Computed values

When the reaction Hf(MeCp)2(NH2)* → Hf(MeCp)2(NH)* + H* on Hf/N-terminated HfN(100) is calculated with harmonic transition-state theory on RPBE//rev-vdW-DF2, the log10(k1/s⁻¹), forward step, T = 200 °C is 0.3, the log10(k1/s⁻¹), forward step, T = 300 °C is 2.6 and the log10(k1/s⁻¹), forward step, T = 400 °C is 4.2.
We ran harmonic transition-state theory on rev-vdW-DF2 on the reaction CHCCHCO* → CHCCH* + CO* on Rh(100) (remark: this method missed its lab check on barriers) and found that its log10(k1/s⁻¹), forward step, T = 200 °C is 6.5, its log10(k1/s⁻¹), forward step, T = 300 °C is 7.7, its log10(k1/s⁻¹), forward step, T = 400 °C is 8.5, its log10 of the reverse rate constant in s⁻¹ at 300 °C, per site at unit coverages is 1.2 and its log10 of the fraction of gas-phase collisions with the surface that lead to reaction at 300 °C is 0.0.